Calculated properties

1. BaNiInO4 (R-3): r²SCAN+U (remark: the magnetic order is undecided) maximum local magnetic moment 1.68 Bohr magnetons, saturation magnetic polarisation Js 0.13 T, energy gain of the FM state over the most stable alternative spin configuration 0.0 meV per magnetic atom
2. TiMn3RuP4 (C2/m): r²SCAN+rVV10 maximum local magnetic moment 3.50 Bohr magnetons, saturation magnetic polarisation Js 0.00 T, magnitude of the spin polarisation P at the Fermi energy 0.00 %, energy gain of the FM state over the most stable alternative spin configuration -65 meV per magnetic atom
3. platinum chromium titanium oxide Pt2CrTiO6 (Pm, No. 6): r²SCAN+U maximum local magnetic moment 2.39 Bohr magnetons, saturation magnetic polarisation Js 0.00 T, magnitude of the spin polarisation P at the Fermi energy 2 %, energy gain of the FM state over the most stable alternative spin configuration -14 meV per magnetic atom
4. bismuth chromium oxide BiCrO4 (I4_1md, No. 109): r²SCAN+U maximum local magnetic moment 2.39 Bohr magnetons, saturation magnetic polarisation Js 0.00 T, energy gain of the FM state over the most stable alternative spin configuration -18 meV per magnetic atom
5. strontium cobalt palladium phosphide SrCoPdP2 (C2/m, No. 12): r2SCAN (remark: the magnetic order is undecided) maximum local magnetic moment 0.88 Bohr magnetons, saturation magnetic polarisation Js 0.00 T, magnitude of the spin polarisation P at the Fermi energy 0.00 %, energy gain of the FM state over the most stable alternative spin configuration -0.5 meV per magnetic atom
6. nickel iron chloride NiFe2Cl6 (Pnnm, No. 58): r²SCAN+U+rVV10 maximum local magnetic moment 3.60 Bohr magnetons, saturation magnetic polarisation Js 0.00 T, energy gain of the FM state over the most stable alternative spin configuration -33 meV per magnetic atom
7. CuO5TeTi (P2_1/c, No. 14): r²SCAN+rVV10 maximum local magnetic moment 0.66 Bohr magnetons, saturation magnetic polarisation Js 0.00 T, energy gain of the FM state over the most stable alternative spin configuration -7.9 meV per magnetic atom
8. N4NbSi2 (P6_3/mmc, No. 194): r2SCAN maximum local magnetic moment 0.37 Bohr magnetons, saturation magnetic polarisation Js 0.00 T, energy gain of the FM state over the most stable alternative spin configuration -4 meV per magnetic atom
9. Sc5MgSi (P4/mmm): r2SCAN (remark: the magnetic order is undecided) maximum local magnetic moment 0.57 Bohr magnetons, saturation magnetic polarisation Js 0.03 T, magnitude of the spin polarisation P at the Fermi energy 13 %, energy gain of the FM state over the most stable alternative spin configuration -33 meV per magnetic atom
10. Mn-Sn compound Mn2Sn (P4/nmm, No. 129): r²SCAN+rVV10 maximum local magnetic moment 3.94 Bohr magnetons, saturation magnetic polarisation Js 0.00 T, magnitude of the spin polarisation P at the Fermi energy 0.00 %, energy gain of the FM state over the most stable alternative spin configuration -39.5 meV per magnetic atom [observed: Mn2Sn (P63/mmc): saturation magnetisation = 0.59 T (at liquid air temperature)]
11. Ti-Ta-Mn compound Ti4Ta7Mn (P4/mmm, No. 123): r2SCAN (remark: the magnetic order is undecided) maximum local magnetic moment 3.32 Bohr magnetons, saturation magnetic polarisation Js 0.09 T, magnitude of the spin polarisation P at the Fermi energy 6 %, energy gain of the FM state over the most stable alternative spin configuration 0.0 meV per magnetic atom
12. lithium niobium oxide Li3NbO3 (R-3, No. 148): r2SCAN maximum local magnetic moment 0.20 Bohr magnetons, saturation magnetic polarisation Js 0.06 T
13. Cl5GeTaY3 (P2_1/m, No. 11): r²SCAN+rVV10 (remark: the magnetic order is undecided) maximum local magnetic moment 0.06 Bohr magnetons, saturation magnetic polarisation Js 0.00 T, magnitude of the spin polarisation P at the Fermi energy 29 %, energy gain of the FM state over the most stable alternative spin configuration 3 meV per magnetic atom
14. GeO6W2 (Pmc2_1, No. 26): r2SCAN (remark: the magnetic order is undecided) maximum local magnetic moment 0.09 Bohr magnetons, saturation magnetic polarisation Js 0.04 T, magnitude of the spin polarisation P at the Fermi energy 45 %, energy gain of the FM state over the most stable alternative spin configuration 2 meV per magnetic atom
15. iron cobalt silicide Fe3CoSi4 (R3, No. 146): r2SCAN maximum local magnetic moment 1.14 Bohr magnetons, saturation magnetic polarisation Js 0.43 T, magnitude of the spin polarisation P at the Fermi energy 71 %, energy gain of the FM state over the most stable alternative spin configuration 29 meV per magnetic atom
16. Fe2Rh3BeAl4 (P4/mmm): r2SCAN maximum local magnetic moment 2.12 Bohr magnetons, saturation magnetic polarisation Js 0.00 T, magnitude of the spin polarisation P at the Fermi energy 0.00 %, energy gain of the FM state over the most stable alternative spin configuration -10 meV per magnetic atom
17. BaScCo3 (R3m): r2SCAN maximum local magnetic moment 1.60 Bohr magnetons, saturation magnetic polarisation Js 0.34 T, magnitude of the spin polarisation P at the Fermi energy 61 %, energy gain of the FM state over the most stable alternative spin configuration 23 meV per magnetic atom
18. Cs5BaMg6Mn6Bi12 (Pmm2): r2SCAN maximum local magnetic moment 4.32 Bohr magnetons, saturation magnetic polarisation Js 0.00 T, magnitude of the spin polarisation P at the Fermi energy 2 %, energy gain of the FM state over the most stable alternative spin configuration -52 meV per magnetic atom
19. CuHgO2 (P21/c): r²SCAN+U maximum local magnetic moment 0.65 Bohr magnetons, saturation magnetic polarisation Js 0.00 T, energy gain of the FM state over the most stable alternative spin configuration -15 meV per magnetic atom
20. magnesium titanium selenide Mg2Ti2Se5 (P2_1/m, No. 11): r²SCAN+rVV10 maximum local magnetic moment 0.33 Bohr magnetons, saturation magnetic polarisation Js 0.00 T
21. FMg2Se4V (C2/m, No. 12): r²SCAN+rVV10 maximum local magnetic moment 2.05 Bohr magnetons, saturation magnetic polarisation Js 0.00 T, energy gain of the FM state over the most stable alternative spin configuration -14 meV per magnetic atom
22. calcium manganese beryllium arsenide CaMnBeAs2 (P3m1, No. 156): r2SCAN maximum local magnetic moment 3.88 Bohr magnetons, saturation magnetic polarisation Js 0.00 T, energy gain of the FM state over the most stable alternative spin configuration -214 meV per magnetic atom
23. copper indium oxide Cu6InO8 (Fm-3m, No. 225): r²SCAN+U (remark: the magnetic order is undecided) maximum local magnetic moment 0.63 Bohr magnetons, saturation magnetic polarisation Js 0.06 T, energy gain of the FM state over the most stable alternative spin configuration -29 meV per magnetic atom
24. AuF4 (Fdd2): r²SCAN+rVV10 maximum local magnetic moment 0.36 Bohr magnetons, saturation magnetic polarisation Js 0.00 T, energy gain of the FM state over the most stable alternative spin configuration -7 meV per magnetic atom